DFT results

monazite-type calcium selenate (space group P2$_{1}$/c, #14)
functional: r2SCAN
electronic contribution to the dielectric constant: 2.98
lattice contribution to the permittivity ε$_{latt}$: 6.36
refraction index: 1.73
birefringence Δn: 0.052
electronic zero-frequency reflectivity R(0): 0.071
electronic polarizability: 7.47 Å³ per formula unit

La3AuGeS7 (space group P63)
functional: r2SCAN
main Raman peak position: 359 1/cm
integrated intensity of the strongest Raman line as a percentage of the total: 36
absolute Raman efficiency of the dominant peak: 1300 ×10⁻⁹ per cm per sr
total Raman scattering efficiency: 3600 ×10⁻⁹ per cm per sr
average high-frequency dielectric constant ε$_{∞}$: 6.98

SrCaCuO3 (space group C2/m)
functional: r2SCAN
per-axis rms displacement of Sr atoms from equilibrium at 298 K: 0.072 Å
per-axis rms displacement of Ca atoms from equilibrium at 298 K: 0.077 Å
per-axis rms displacement of Cu atoms from equilibrium at 298 K: 0.068 Å
per-axis rms displacement of O atoms from equilibrium at 298 K: 0.083 Å

Ga$_{8}$As$_{7}$P (space group F$\bar{4}$3m, #216)
functional: r2SCAN
slope of the VB edge energy vs. temperature at T = 300 K in a fixed cell: 0.15 meV/K
zero-point renormalization of the valence band maximum at fixed lattice parameters: 22 meV
VB edge energy shift ΔE$_{v}$ at 300 K excluding lattice expansion: 54 meV